Calculated properties

[LDA] ordered Hf0.5Ti0.5O2 (I41md): volume = 11.1 Å³ per atom